According to HSE, PtCu5Al4 (P3m1, #156) (biaxial ε_∥ = -1.2%, (0001) plane) (remark: doubtful) has an electronic density of states near the Fermi level (within about 0.2 eV) of 0.331 states/eV per atom.

At the revTPSS level, SiBr4 (C2/c) (at 8 GPa) shows a m_e* of 1.38 mₑ.